BaSr₃Ag₄Bi₄ (P3̄m1), (101̄4) surface | r2SCAN+rVV10 | work function 3.38 eV